First-principles data

- YPt2Zn3 (Cmmm): DFT (PBEsol) density of states within about 0.4 eV of the Fermi energy 0.458 states/eV per atom, highest phonon frequency at q = 0 for the cell used in the calculation 263.9 1/cm
- AuK2Br2Cl2 (Cmmm, no. 65), -1.5% (001) biaxial strain: DFT (r2SCAN) lowest optical phonon frequency at Γ (imaginary shown as negative) 49.06 1/cm
- SnIrSr (P4/nmm, no. 129): hybrid DFT (HSE06) density of states within about 0.2 eV of the Fermi energy 0.433 states/eV per atom, G_VRH 36.99 GPa, modulus of elasticity (Hill average) 91.23 GPa, elastic stiffness c11 141.7 GPa, elastic stiffness c12 43.45 GPa, elastic stiffness c13 29.81 GPa
- NbHf3N4 (Pmm2, no. 25): PBEsol+DMFT largest screened d-shell local moment in the paramagnetic phase 0.118 μB, instantaneous d-shell moment (maximum over sites) 1.572 μB, ratio of the quasiparticle effective mass to the band mass 1.027
- MgV2O6 (magnesium metavanadate) (C2/m, no. 12): DFT (r2SCAN) ΔHf -2.66 eV per atom; vs measured: formation enthalpy -526.19 kcal/mol (298 K)
- ordered Ba0.5Sr0.5CaGe (Pmn2_1, no. 31): DFT (PBEsol) incompressibility 34 GPa
- Al6Pt4RhRu (I4/mmm, no. 139): vdW-DF3-opt1 (remark: doubtful: the cell and its end members may not have kept one structure) mixing energy relative to RhPt2Al3 and RuPt2Al3 in the P4/mmm structure -1.606 meV/atom
- AuZr6P2 (P-62m, no. 189): WC (remark: doubtful: it includes the strain energy of another functional's geometry) ΔHf -0.84 eV per atom
- AgMgBaGe2 (I-4m2, no. 119): DFT (r2SCAN) density of states within about 0.2 eV of the Fermi energy 0.256 states/eV per atom, intraband plasma frequency ωp (isotropic average) 4.003 eV, intraband plasma energy for polarisation parallel to the basal plane 4.147 eV, Drude ħω_p (c-axis component) 3.697 eV, orientationally averaged ρλ figure of merit 23.08 10⁻¹⁶ Ω m², resistivity–mean free path product in the basal plane 22.32 10⁻¹⁶ Ω m²
- CuIrLa (Imma, no. 74): HSEsol atomic volume 17.9 Å³/atom
- MnCo2Ge (Fm-3m), at 10 GPa: AM05 lowest optical phonon frequency at Γ (imaginary shown as negative) 245.9 1/cm
- ZnNbTi2 (I4/mmm, no. 139): DFT (PBEsol) density of states within about 0.2 eV of the Fermi energy 1.067 states/eV per atom, mean magnitude of the group velocity on the Fermi surface 2.775 10⁵ m/s, G_VRH 49.70 GPa, modulus of elasticity (Hill average) 132.9 GPa, elastic stiffness c11 176.1 GPa, elastic stiffness c12 135.4 GPa
- SnGePAs (R3m): DFT (LDA) (remark: doubtful: it includes the strain energy of another functional's geometry) ΔHf 0.14 eV per atom
- AgBa2Sb (Fm-3m, no. 225), in the Ca2AgSb lattice: HSEsol theoretical minimum direct band gap 0.509 eV
- AgFeO2 (silver ferrite) (I-42d, no. 122): PBEsol+SOC maximum atom-resolved spin moment 3.506 μB, largest magnitude of the atomic orbital moment μL 0.019 μB
- Ca2CuO3 (Immm): DFT (r2SCAN) incompressibility 125 GPa